{"formula": "α-cristobalite SiO₂(101) slab bearing 4.9 single silanols (≡Si-OH) per square nanometer of surface", "case": "band of the Si-O stretch of OH bonded to Hf and Si (mixed with the bend of OH bonded to Si; motion of the slab's own bonds; one mode per cell) at the reacting site after the step O-HfCl3* + Me2NNH2 → O-HfCl2(NHNMe2)* + HCl (earlier: HfCl4 binds at O-H and loses Cl as HCl), 1.6 nm² cell", "xc": "rev-vdW-DF2", "remark": "not checked against measurements; the product may have lower forms", "infrared intensity (per cell, field normal to the surface) [km/mol]": 31}
{"formula": "Si(100)-(2×1):H with one H bonded to each Si of every dimer", "case": "band of the bend of SiH bonded to three Si (4 modes per cell) at the reacting site after the step Si-H* + Si(nPr)Cl3 → Si-Si(nPr)Cl2* + HCl, 1.2 nm² cell", "xc": "rev-vdW-DF2", "remark": "not checked against measurements; the product may have lower forms", "infrared intensity (per cell, field normal to the surface) [km/mol]": 0.3}